DFT results

| Crystal | Space group | Case | Functional | Remark | Result |
|---|---|---|---|---|---|
| clean (10-10) surface of β-Si3N4 | - | surface Si atom (bonded to 3 N, and to Cl of the adsorbate; 0.3 Å above the adsorbate-free surface's top heavy atom) beside intact adsorbed SiH2Cl2, coverage 0.76 per nm² | r2SCAN ΔSCF on r2SCAN+rVV10 geometries | its lab check passed, but had no case like this; at best metastable, as a reacted form is lower | E_B(Si 2p3/2) (adsorbate-free surface E_vac = 0, calibrated to one experimental line) 108.28 eV; ΔBE(Si 2p3/2) vs. the substrate peak 0.89 eV; initial-state contribution to the Si 2p3/2 core-level shift relative to the substrate peak 0.87 eV; Si 2p3/2 final-state shift vs. the substrate line 0.02 eV |
| adsorbate-free W(110) surface | - | ordered monolayer of the carboxylic acid C12H25NO2 (R-COOH → RCOO* + ½ H2, R = 11-aminoundecyl), 3.54 molecules per nm², 1 per cell | optB88-vdW on rev-vdW-DF2 geometries | not checked against measurements; a carboxylate has bent over, and binds through its carbon too | energy change per molecule on reaction of the gas with the uncoated surface (negative if energy is released) -3.61 eV |
| Ge | Fd-3m, no. 227 | ordered substitutional alloy with Se occupying 1/16 of the Ge sites, neutral Ge15Se cell of symmetry F-43m, in shear on (111) along [11-2], other stresses relaxed | DFT (r2SCAN) | - | length of the most stretched Ge–Ge bond at 17.5% shear strain 2.512 Å; length of the most stretched Ge–Ge bond at 21% shear strain 2.525 Å; length of the most stretched Ge–Ge bond at 24.5% shear strain 2.535 Å; length of the most stretched Ge–Ge bond at 28% shear strain 2.543 Å; length of the most stretched Ge–Ge bond at 31.5% shear strain 2.552 Å; length of the most stretched Ge–Ge bond at 35% shear strain 2.562 Å |
| diamond cubic Si | Fd-3m | Sn on Si's site next to Te on Si's site, in its lowest form at each charge | DFT (r2SCAN) | - | lowest principal value of the force dipole tensor at defect charge q = +2, Fermi level at the top of the valence band (positive when it dilates the crystal) 14.3 eV; intermediate principal value of the force dipole tensor (elastic dipole, positive for dilation of the crystal) in the +2 charge state, E_F at the valence band top 15.8 eV; P_max(q = +2, E_F = E_VBM), largest eigenvalue of the elastic dipole tensor (positive = expansion) 15.8 eV |
| MoC | P-6m2, no. 187 | Zn diffusion by exchange with a vacancy, on Mo's site, paired with a vacancy of Mo | DFT (r2SCAN) | - | q_Bader(Zn) at the transition state 0.85 e; magnetic moment of Zn at the transition state 0 μB; defect relaxation volume in the saddle-point configuration 1.1 Å^3; nearest zinc-carbon distance at the transition state 2.28 Å; nearest zinc-molybdenum distance at the transition state 2.78 Å |
| aluminum-doped tetragonal ZrO2 (P42/nmc) with a dopant cation fraction of 12.5%, compensating oxygen vacancies at a site fraction of 3.12% and the dopants filling neighboring cation planes one by one along the polar phase's c direction | - | stress-free, Zr28Al4O62 cell | DFT-LDA | the same calculation in r2SCAN+rVV10 missed its lab check; the polar phase is strongly distorted | energy relative to the polar o-phase (Pca2_1) -27.1 meV per formula unit |
| α-cristobalite SiO2(101) with 4.9 single silanols per nm² | - | band of the twist of SiH2 bonded to N and O (one mode per cell) at the reacting site after the step O-SiMe3* + SiH2(NEt2)2 → O-SiH2(NEt2)* + SiMe3(NEt2) (earlier: SiMe3(NMe2) binds at O-H and loses NMe2 as HNMe2), 1.6 nm² cell | DFT (PBEsol) | not checked against measurements; the product may have lower forms | IR band intensity per simulation cell (electric field along the surface normal) 1.1 km/mol |
| ordered Hf0.5Zr0.5O2 | Pc, no. 7 | complex of a W dopant on a Hf site and a Mg dopant on a Hf site, polar orthorhombic phase, Hf and Zr in alternate (001) planes, charge +1, spin 1/2, about C1 symmetry, nucleus: O with 2 Zr at 2.06 to 2.18 Å, 1 Hf at 2.07 Å and 1 Mg at 2.38 Å, 2.81 Å from the atom with the most spin | PBEsol on HSE06 geometries | - | Fermi contact hyperfine coupling a_iso of ¹⁷O -2.94 MHz; anisotropic part b of the ¹⁷O hyperfine interaction (A∥ = a_iso + 2b) -5.17 MHz; oxygen-17 quadrupole coupling constant (QCC) -1.32 MHz; Voronoi atomic spin population ρ 0.031 electrons |
| the gas-phase reaction MoCp2 + cyclo[NHSiH2NHSiH2] → MoH(cyclo[NSiH2NHSiH2])Cp2 | - | second reactant: a molecular model of a silazane ring of two Si; surface modeled: silicon nitride | ωB97X-D3(BJ) | a structure keeps a stray imaginary mode | entropy of reaction at 298 K and 1 bar -186.5 J/(mol K); vibrational zero-point term in Δ_rH 6.0 kJ mol⁻¹ |
| reaction Ti(N(CH3)2)Cl* → TiCl* + N(CH3)2* on N/Ti-terminated TiN(100) | - | - | harmonic transition-state theory on optB88-vdW//rev-vdW-DF2 | the same calculation in rev-vdW-DF2 missed its lab check on barriers; an earlier saddle may be higher | log10(k_1/s⁻¹), forward step, T = 200 °C -5.4; log10(k_1/s⁻¹), forward step, T = 300 °C -2.1; log10(k_1/s⁻¹), forward step, T = 400 °C 0.2; log10 of the reverse rate constant in s⁻¹ at 300 °C, per site at unit coverages 11.5 |
| amorphous phase of In-Ga-Zn-O with 2:3:1 cation stoichiometry | - | O atom (neighbours Ga at 1.82 Å (which has 4 O), Ga at 1.87 Å (4 O), Ga at 2.00 Å (4 O); 2.47 Å from the defect) at an O vacancy holding one H (charge -1; as H on metal; the missing O was bonded to 1 In, 2 Ga and 1 Zn; nearest metals In at 1.6 Å, Ga at 2.0 Å, Ga at 2.1 Å, Zn at 2.7 Å and Ga at 3.5 Å) | r2SCAN ΔSCF | not checked against measurements; a learned potential made the glass; it may ionize in a larger cell; metals trap two of the electrons, and in HSE06 such forms are almost never as stable as charge +1; without the cell's charged background, about 0.2 eV higher per unit of positive charge | O 1s chemical shift in binding energy, referenced to the average of all O sites in the defect-free film 0.34 eV |
| amorphous phase of GeSe | - | reaction Ge-Se + NH3 → Ge-NH2 + H-Se of one molecule with one Ge-Se bond, at one 2.5 Å bond picked for a low transition state, with the attacked Ge bonded to 2 Se, and the leaving Se to 2 Ge at an angle of 93° to the bond | r2SCAN+rVV10 | this method missed its lab check on reaction energies; a learned potential made the glass; the attacked bond doesn't fully break | Δ_rE relative to the infinitely separated molecule and glass, negative if exoergic 1.07 eV |
| the reaction Mo(C6H6)2* → Mo(C6H6)* + C6H6* on Mo/N-terminated β-Mo2N(001) | - | - | harmonic transition-state theory on r2SCAN+rVV10//rev-vdW-DF2 | the same calculation in rev-vdW-DF2 missed its lab check on barriers; the path may rise further; a lower path, on which other bonds change too, may exist; only an estimate, as no saddle converged | log10 of the reverse rate constant in s⁻¹ at 300 °C, per site at unit coverages -23.4; common logarithm of the reaction probability per molecule striking the surface from the gas at 300 °C 0.0 |
| hydroxylated α-Al2O3(0001) surface bearing 15.3 bridging OH per nm² | - | reaction O-Ti(OiPr)3* + H2O → O-Ti(OH)(OiPr)2* + iPrOH (co-reactant's ligand exchange; following O-H* + Ti(OiPr)4 → O-Ti(OiPr)3* + iPrOH; the grafted Ti is bonded to one O and two OH of the surface), 1.37 nm² cell | rev-vdW-DF2//r2SCAN+rVV10 | r2SCAN+rVV10 missed its lab check on barriers | energy barrier relative to the adsorbed reactants 1.08 eV; barrier height measured from the separated reactants 0.34 eV; reverse energy barrier from the product state before desorption 0.67 eV; overall energy barrier including desorption (largest rise from any state to a subsequent one) 1.08 eV |
| monoclinic HfO2 | P21/c | Si on Hf's site next to Sn on Hf's site, in its lowest form at each charge | DFT (r2SCAN) | not checked against measurements | relaxation volume (charge state +1, electron reservoir at the VBM) 3.4 Å^3; trace of the relaxation volume tensor for q = +1, E_F at the CBM 4.3 Å^3 |
| NiSi | Pnma | As-C pair (As on Si's site and C off-centre on a vacant Ni site), MnP type structure, 96-site supercell, 4.22 Å apart, on lattice sites 3.48 Å apart, sharing no host neighbours, C beside 4 Si and 1 Ni | DFT (r2SCAN) | - | minimum C-Si distance 1.89 Å; distance of the carbon atom from its nominal lattice position 0.92 Å |
| O_i point defect near the interface of a-Al2O3 on a-SiO2 | - | 0.5 Å into the amorphous Al2O3 from interface 2, bonded to 1 O + 1 Si at charge +1, bonded to 1 Al + 1 Si at charge -2 | TASK | one site in one model; shallow levels aren't counted; the defect moves or rebonds away from this site | stable charge state at the a-Al2O3 VBM 0.00 e; q at E_F = E_CBM of amorphous Al2O3 -2 e |
| amorphous phase of In-Ga-Zn-O with 3:1:2 cation stoichiometry | - | In atom (bonded to 4 O; to 5 O without the defect; 2.27 Å from the defect) at an O vacancy (charge 0; the missing O was bonded to 3 In; nearest metals In at 1.9 Å, In at 1.9 Å, In at 2.3 Å, Zn at 3.5 Å and Zn at 3.5 Å) | LAK on r2SCAN geometries | such values missed their lab check, which had only other elements; a learned potential made the glass | indium-115 quadrupolar coupling C_Q -164 MHz |
| substitutional zinc (Zn_Hf) near the interface in an amorphous HfO2-on-InGaZnO4 stack, both layers amorphous | - | 1.3 Å into the amorphous HfO2 from interface 2, at a site bonded to 6 O | hybrid DFT (HSE06) | one site in one model; a metastable level; includes a wider rearrangement of the stack; involves a charge at which the stack's own anions bond to each other; this method missed its lab check | E_t − E_v (+1/0), a-HfO2 1.03 eV; E_C − E_t (+1/0, a-HfO2) 4.53 eV; E_t − E_v (0/-1), a-InGaZnO4 2.39 eV; E_C − E_t (0/-1, a-InGaZnO4) 0.24 eV; E_t − E_v (0/-1), a-HfO2 1.89 eV; E_C − E_t (0/-1, a-HfO2) 3.66 eV |
| the aqueous cleavage of the W-O bond of WO2(OH)-OWO2OH (a cluster model of WO3) by H3PO4 | - | 1 further explicit water, etchant at 1 mol/L, a path on which the metal first binds the new group | LC-ωPBE-D3(BJ)/SMD//B3LYP-D4 | this method missed its lab check; includes the metal's uptake of water; the metal may hold too few waters; forms with a further bridge, which can be much lower, were left out | ΔG of the product complex vs. separated reactants (25 °C) -6.0 kJ mol⁻¹ |
| the gas-phase abstraction SiH2Cl2 + F → SiHCl2 + HF | - | - | PBE0-D3(BJ)//ωB97X-D3(BJ) | - | ΔH_rxn at 298 K -185.4 kJ mol⁻¹ |
| transition state of the gas-phase reaction Hf(CH3O)3Cp + SiH(OSiH3)3 → HfH(CH3O)2Cp + Si(OCH3)(OSiH3)3 | - | singlet path, step 1 of 2; second reactant: a molecular model of a hydride; surface modeled: silica | ωB97X-D3(BJ) | - | absolute frequency of the imaginary mode 50 cm^-1; q_Hirshfeld (first reactant fragment) 0.09 e |
| interstitial O near the interface of monoclinic HfO2(001) on amorphous SiO2 | - | 0.1 Å into the monoclinic HfO2 from interface 1, bonded to 1 O at charge +2, bonded to 2 Si at charge -2 | hybrid DFT (HSE06) | one site in one model; a metastable level; includes a wider rearrangement of the stack; the defect moves or rebonds away from this site; not converged with the cell's size; its depth differs with its charge; this method missed its lab check; includes rebonding | configuration-coordinate difference ΔQ between the +2 and +1 charge states 22.2 amu^½ Å |
| amorphous In-Zn oxide (In:Zn = 1:5) | - | O atom (bonded to 4 Zn; 3.41 Å from the defect) at an O vacancy (charge +2; the missing O was bonded to 1 In and 3 Zn; nearest metals Zn at 2.0 Å, Zn at 2.2 Å, Zn at 2.5 Å, In at 2.6 Å and In at 3.3 Å) | DFT (r2SCAN) | such values missed their lab check; a learned potential made the glass | ¹⁷O quadrupolar coupling constant C_Q 2.08 MHz; quadrupolar asymmetry parameter η_Q 0.36 |
| Pt(111)/wz-AlN(0001)/Pt(111) heterostructure under short-circuit conditions | - | 8 cation planes thick, fcc Pt strained to fit the film, abrupt single-domain model, with 1/3 N added for each outermost cation at its top interface, polarized away from the top interface, planes counted from the interface that the polarization points away from | r2SCAN+rVV10 | not checked against measurements; an electrode reconstructed | layer-resolved density of states at E_F for cation layer 7 0.0037 per eV per cation; layer-resolved density of states at E_F for cation layer 8 0.0064 per eV per cation |
| 4H-SiC | P63mc | S on C's site next to a vacancy of Si, 4H polytype, charge -1, spin 1/2, on the hexagonal site of C and the quasi-cubic site of Si, about C1 symmetry, nucleus: S with 3 Si at 2.16 to 2.18 Å, part of the defect, 3.02 Å from the atom with the most spin | hybrid DFT (HSE06) | - | C_Q(³³S) 12.0 MHz; electric field gradient asymmetry parameter 0.15; Voronoi atomic spin population ρ 0.021 electrons; l = 0 projected spin population in the atom's PAW sphere 0.002 electrons; p-projected spin magnetization within the atom's PAW sphere 0.009 electrons; d-orbital spin population in the atom's PAW sphere 0.003 electrons |
| two-Si-coordinated N dangling bond with extra H near the interface of Si3N4 and the polar faces of Al0.25Ga0.75N | - | 4.6 Å into the amorphous Si3N4 from interface 2, the N face, (000-1), of Al0.25Ga0.75N against Si3N4 | hybrid DFT (HSE06) | one site in one model | net magnetic moment (spin only) in charge state 0 0.00 μB |
| Ga(OH)2(H2O)–PH2 + H2O (aqueous Ga–P cleavage, GaP cluster model) | - | 6 further explicit waters, in pure water, hydrolysis | r2SCAN-D4/SMD//B3LYP-D4 | this method missed its lab check; in ωB97M-V/SMD it lies below a neighboring minimum, so is no barrier from that side; includes the metal's uptake of water; the metal may hold too few waters | ΔG of TS2 vs. separated reactants (Ga–P cleavage, 25 °C) -14.1 kJ mol⁻¹ |
| gaseous RhCl(PF3)2 | - | 10 Pa in 100 Pa of N2 | unimolecular rate theory on PBE0-D3(BJ) | the same calculation in ωB97M-V missed its lab check on main-group rates; faster routes may be missing | log10 of the upper limit to the total single-step unimolecular decomposition rate in s⁻¹ at 100 °C -11.9; log10 of the upper limit to the total single-step unimolecular decomposition rate in s⁻¹ at 200 °C -5.1; log10 of the upper limit to the total single-step unimolecular decomposition rate in s⁻¹ at 300 °C -0.7; log10 of the upper limit to the total single-step unimolecular decomposition rate in s⁻¹ at 400 °C 2.4 |
| BH2/Mo(110) with 2.3 acac nm⁻² preadsorbed | - | 1.75 nm² cell, acac: acetylacetonate | rev-vdW-DF2 | this method missed its lab check on clean surfaces; the layer rearranges into a higher form than its reference, and a lower one may exist; the layer has a lower arrangement that the search missed; the clean surface's cell may differ in width | shift in adsorption energy vs. the clean surface (positive if weaker) 0.18 eV |
| GaAs | F-43m, no. 216 | V_Ga at the Ga core of the vacancy-type Frank partial, Burgers vector 1/3⟨111⟩, line along ⟨110⟩, fault plane (111), lowest core structure found, one defect per 16.0 Å of line | DFT (r2SCAN) | this method missed its lab check in Si; includes the potential of a charged line, which depends on the cell; may include the metastable core's own relaxation | binding energy to the dislocation (positive = attractive) for a mid-gap Fermi level, charge state -1 at the core and -2 in the bulk 2.69 eV; dislocation binding energy of the defect with charge +1, positive if attractive 2.85 eV; dislocation binding energy of the defect with charge -1, positive if attractive 2.87 eV |
| wurtzite GaN | P63mc | F on N's site next to Mn on Ga's site, net spin 4 μB at charge 0 and 5 μB at charge -1 | hybrid DFT (HSE06) | one charge is never the lowest (negative U); may be a broken-symmetry spin state; it has rearranged away from the named sites; from an extrapolated curve; such values missed their lab check | reorganisation energy λ for q = -1, starting at the q = 0 equilibrium geometry 0.96 eV; electron–phonon coupling strength (Huang–Rhys factor) in charge state -1, from the geometry of charge state 0 39 |